First-principles data

- c-BN, Ti_B defect, charge 0, spin 1/2, about D2d symmetry, nucleus: B with 4 N at 1.56 Å, 3.62 Å from the atom with the most spin, mean of 2 alike: HSE06 nuclear quadrupole coupling constant of ¹¹B -0.05 MHz, net unpaired spin inside the atomic Voronoi polyhedron 0.000 electrons